First-principles data

[WC] Nb2Pd [I4/mcm], (101) surface, 9.9 Å film (remark: doubtful: it includes the strain energy of another functional's geometry): surface energy γ = 2.32 J/m^2
[LDA] Al7P3As3Sb [#44], V_{P} (q = 0) center (site 1 of 3), 28 atoms per supercell, pure elements as reference (remark: doubtful: it includes the strain energy of another functional's geometry): formation energy E_f = 4.02 eV
[rev-vdW-DF2] Ga6MoHf [#123], Ga_{Mo} (q = 0) center, 32 atoms per supercell, pure elements as reference (remark: doubtful: it includes the strain energy of another functional's geometry): formation energy E_f = 1.23 eV
[HSEsol] wolframite InTaO4 [P2/c], (001) surface, 7.8 Å film: conduction band minimum below the vacuum level = 3.55 eV
[PBEsol] GaNiCoTi [#216], (1 1 0) surface plane, 6.1-Å-thick slab: calculated bandgap energy = 0.00 eV
[PBEsol] Al2NiSr [#160], (11-20) surface plane, 10.5-Å-thick slab (remark: doubtful): density of states N(E) averaged over approximately EF ± 0.2 eV = 0.672 states/eV per atom
[r²SCAN] Cr2Sr3O8 [#166], V_{O} (q = 0) center (5-fold site), supercell of 26 atoms: density of states N(E) averaged over approximately EF ± 0.4 eV = 0.198 states/eV per atom, spin polarisation near the Fermi level = 99.92 %, net spin magnetic moment per cell = 6 μB, max. atomic spin moment ms = 1.577 μB
[r2SCAN+rVV10] Zn2CoFeHf8 [#139]: net magnetization = 0.11 Bohr magnetons per atom
[optB86b-vdW] La2Pd3AgP4 [P-4m2], neutral Pd vacancy (4-fold site), 40-atom cell: density of states N(E) averaged over approximately EF ± 0.4 eV = 0.345 states/eV per atom
[LDA] Se2S [#4], V_{Se} (q = 0) center (site 2 of 2), S-rich environment, 48 atoms per supercell (remark: doubtful: it includes the strain energy of another functional's geometry): formation energy E_f = 1.49 eV
[PBEsol] Sn3In12Mg [#123], V_{In} (q = 0) center (site 2 of 5), supercell of 32 atoms: density of states N(E) averaged over approximately EF ± 0.4 eV = 0.456 states/eV per atom
[PBEsol] MnTiSb [#62], (1 0 0) surface plane, 13.4-Å-thick slab (remark: doubtful): surface energy γ = 1.50 J/m^2
[LDA] Sn2CdMg3O8 [#6]: calculated bandgap energy = 2.25 eV
[HSE06] GaIn6 [#12], V_{Ga} (q = 0) center, supercell of 28 atoms: density of states N(E) averaged over approximately EF ± 0.4 eV = 0.431 states/eV per atom
[vdW-DF-cx] Heusler AlPd2Sc (remark: doubtful: it includes the strain energy of another functional's geometry): formation enthalpy = -0.96 eV atom⁻¹
[HSE06] Cu3Au-type Ir3V, Pt_{V} center, site fraction 1/8: density of states N(E) averaged over approximately EF ± 0.4 eV = 0.444 states/eV per atom
[HSE06] D019 GaMn3 [#194], Fe_{Ga} center, site fraction 1/6 (remark: not the ground state): density of states N(E) averaged over approximately EF ± 0.4 eV = 0.359 states/eV per atom, spin polarisation near the Fermi level = -26.33 %, net spin magnetic moment per cell = 74.76 μB, max. atomic spin moment ms = 4.119 μB
[SevenNet-0+D3(BJ) (machine-learned potential)] Al2GaP2As [Imm2], (010) surface, 3.9 Å film: surface energy γ = 0.84 J/m^2
[PBEsol+DMFT] GaCo2Fe [#123]: maximum PM-phase persistent d-shell moment = 2.466 μB, largest unscreened (instantaneous) d-shell local moment = 2.697 μB
[r²SCAN] CdHg4STe4 [Imm2], (100) surface, 6.8 Å film: conduction band minimum below the vacuum level = 4.08 eV
[r²SCAN] Co9WTa2 [#123], V_{Ta} (q = 0) center, supercell of 48 atoms (remark: doubtful: the cells may be in different spin or electronic states, so their differences needn't come from the stated change): density of states N(E) averaged over approximately EF ± 0.4 eV = 0.595 states/eV per atom, net spin magnetic moment per cell = 23.11 μB
[PBEsol+DMFT] Co3Nb, (0001)-oriented slab, around 14 Å in thickness: maximum PM-phase persistent d-shell moment = 0.547 μB, largest unscreened (instantaneous) d-shell local moment = 1.766 μB, quasiparticle mass renormalization = 1.697
[PBEsol] CuCo2Ru [#119], (1 0 0) surface plane, 5.3-Å-thick slab: net magnetization = 1.17 Bohr magnetons per atom
[GW (G0W0 from HSE06)] TaCl4 [C2/m]: calculated widest DOS gap near the Fermi level EF = 3.025 eV, calculated E_LUMO − E_HOMO = 3.025 eV
[r²SCAN] Sn4Ag3MgBa2 [#115], V_{Ag} (q = 0) center (5-fold site), 30 atoms per supercell, pure elements as reference: formation energy E_f = 0.82 eV
[PBEsol] GaCuAuSc [#216]: density of states N(E) averaged over approximately EF ± 0.4 eV = 0.360 states/eV per atom
[r2SCAN+D3(BJ)] HfZrBr4Cl2 [C2]: ρ = 4.690 g cm⁻³, average nearest-neighbor distance = 2.590 angstrom, lattice parameter along the a axis = 6.703 angstrom, cell length b = 11.45 angstrom, length of lattice vector c = 6.091 angstrom, angle β between the conventional lattice vectors a and c = 90.30 degrees
[HSE06] ordered GaSb0.25As0.75 [#8] (remark: doubtful: it includes the strain energy of another functional's geometry): E_mix (ref. GaAs and GaSb, both P63mc) = 28.29 meV per atom
[r2SCAN+rVV10] γ-CuTi-type AgTi, In_{Ag} center, site fraction 1/16: density of states N(E) averaged over approximately EF ± 0.4 eV = 0.549 states/eV per atom
[PBEsol] Zn5HgS4Se2 [#156]: calculated widest DOS gap near the Fermi level EF = 0.755 eV, calculated E_LUMO − E_HOMO = 0.755 eV
[PET-MAD-S 1.6 (machine-learned potential)] Zn2Mg2Sr [#139] (remark: without LO-TO splitting): highest-frequency Γ mode without LO–TO splitting = 245 cm^-1
[r2SCAN+rVV10] germanium diselenide [#122], S_{Se} center, site fraction 1/32: substitutional energy = -0.23 eV